Q: What does ωB97M-V//PBE0-D3(BJ) give for gaseous TiI?
A: The multiplicity (2S + 1) of the ground state is 4.